Computed values

* rutile TiO2 in P42/mnm, Mg on Ti's site, charge -1, spin 1/2, about Cs symmetry, nucleus: Ti with 6 O at 1.84 to 2.08 Å, 2.08 Å from the atom with the most spin: DD-PBE0 on HSE06 geometries (remark: this charge is never the stable one) ⁴⁷Ti Fermi contact term a_iso 3.07 MHz, ⁴⁷Ti anisotropic hyperfine coupling b (A∥ = a + 2b) -0.17 MHz, quadrupole coupling constant eQV_zz/h for titanium-47 -20.4 MHz, Voronoi spin population of the atom -0.020 electrons